| Compound | Space group | Method | Result |
|---|---|---|---|
| sodium chromium titanium sulfide Na₂Cr₂TiS₆ | C2/m | r²SCAN + SOC | MAE/V 0.029 MJ/m³; magnetic anisotropy energy (MAE) 0.019 meV per magnetic atom |
| Hf₂PdPt₉ intermetallic | P4/mmm | r2SCAN | Hf 5d PDOS at EF (states/eV/Hf atom) 0.29; Pd 4d PDOS at EF (states/eV/Pd atom) 1.12; Pt 5d PDOS at EF (states/eV/Pt atom) 0.77 |